First-principles data

| Compound | Space group | Case | Theory | Remark | Energy of substitution [eV] |
|---|---|---|---|---|---|
| monoclinic V3Ti5C2N2 | Cm | O_C (next to 3 Ti and 3 V), 1 in 4 | r2SCAN | - | -2.73 |
| KMnF3 | Pnma | Fe substituting for Mn, 1 in 8 | r2SCAN | not the ground state | 1.66 |
| cubic NiCo4Nb | F-43m | W_Nb, 1 in 4 | HSE06 | doubtful: it includes the strain energy of another functional's geometry | 0.64 |
| rhombohedral Al6BAs7 | R3m | Ga_B, 1 in 4 | r2SCAN+D3(BJ) | doubtful: it includes the strain energy of another functional's geometry | -2.38 |
| tetragonal Al2WTi3 | P4/mmm | Cr_W, 1 in 4 | optB88-vdW | doubtful: it includes the strain energy of another functional's geometry | 0.21 |
| tetragonal NiNa2H4 | I4/mmm | Zn_Ni, 1 in 9 | PET-OMat-S (machine-learned potential) | - | 0.88 |
| La3Pd4Ge4 | C2/m | As substituting for Ge (5-fold site), 1 in 12 | r2SCAN-L | doubtful: it includes the strain energy of another functional's geometry | -0.41 |
| Mg5ZnO6 | R32 | N substituting for O (site 1 of 3), 1 in 24 | r2SCAN | - | 5.97 |
| trigonal GaInPSb | P3m1 | Sn_P, 1 in 9 | HSE06 | - | 1.71 |
| orthorhombic ScYN2 | Cmmm | P_N (site 4 of 4), 1 in 24 | r2SCAN | - | 2.63 |
| stannite ZnCu2SiSe4 | - | In_Zn, 1 in 4 | HSE06 | doubtful: it includes the strain energy of another functional's geometry | 1.53 |
| monoclinic Ga2ZnTi5 | C2/m | Hg_Zn, 1 in 4 | LDA | doubtful: it includes the strain energy of another functional's geometry | -0.08 |
| Mg3Y3Ir2Zn | P31m | La substituting for Y, 1 in 9 | PBEsol | - | 0.15 |
| chalcopyrite InAgSe2 | I-42d | Cr_In, 1 in 8 | r2SCAN+rVV10 | doubtful: it includes the strain energy of another functional's geometry | 0.95 |
| monoclinic Cu7Ag | P2/m | Cd_Cu (site 5 of 5), 1 in 28 | r2SCAN | - | 0.24 |
| tetragonal ZnIr2V | P4/mmm | Cu_Zn, 1 in 8 | PET-MAD-S 1.6 (machine-learned potential) | - | 0.68 |
| cubic SnNi6Y12 | Im-3 | Pt_Ni, 1 in 12 | r2SCAN | - | -1.87 |
| tetragonal Pd4ScAs2 | P4_2/mnm | Si_As, 1 in 8 | PBEsol | - | -0.69 |
| orthorhombic CuRu3Ti4 | Pmmm | Ta_Ti (next to 4 Cu and 4 Ru), 1 in 16 | PBEsol | - | 0.52 |
| hexagonal Sn3Co2RuSc3 | P-62m | Bi_Sn, 1 in 9 | r2SCAN | - | 0.32 |
| hexagonal Hf3BaN4 | P6_3/mmc | Ti_Hf (site 2 of 2), 1 in 18 | PBEsol | - | 0.59 |
| FeCoPd6 | P4/mmm | Ir substituting for Co, 1 in 4 | mBEEF | doubtful: it includes the strain energy of another functional's geometry | 0.19 |
| cubic NiLiH3 | Pm-3m | O_H, 1 in 24 | LDA | doubtful: it includes the strain energy of another functional's geometry | -1.67 |
| trigonal VHf6As2 | P31m | Ta_Hf (12-fold site), 1 in 18 | PET-MAD-S 1.6 (machine-learned potential) | - | 0.17 |
| trigonal Al3Pt2 | P-3m1 | Ga_Pt, 1 in 18 | r2SCAN | doubtful | 2.76 |
| hexagonal Bi2Ge3O9 | P6_3/m | Re_Bi, 1 in 4 | LDA | doubtful: it includes the strain energy of another functional's geometry | 3.61 |
| tetragonal Mg8Ca | I4/mmm | Zn_Mg (next to 1 Ca and 11 Mg), 1 in 24 | PBEsol | - | 0.04 |
| ZrTi3Mn2 | P4/mmm | Fe substituting for Mn, 1 in 8 | PBEsol | - | -0.38 |
| beta1-AlCu3 | - | Ag_Al, 1 in 8 | r2SCAN | doubtful | 1.27 |
| tetragonal MnZrGe2 | P4/nmm | Zn_Mn, 1 in 8 | HSE06 | - | 0.08 |
| trigonal MoW2TaP4 | P3m1 | Sb_P (next to 3 Mo and 3 W), 1 in 16 | HSE06 | - | 2.99 |
| cubic Cu5Sc | F-43m | Ti_Sc, 1 in 4 | HSE06 | - | 1.14 |